DFT results

According to DFT-r2SCAN, orthorhombic GaLi3P2 in Cmce has a bulk modulus of 50 GPa.
At the DFT-HSE06 level, hexagonal CoNi2O3 in P63/mmc shows an average altermagnetic splitting ⟨ΔE⟩ from HSE06 of 0.013 eV.
According to r2SCAN+U, MgNiSi2O6 in P21/c has a mean atomic volume of 10.3 Å³/atom.
According to DFT-r2SCAN, monoclinic Co3Cr5P4 in Pm has a net magnetization of 0.00 μB/atom.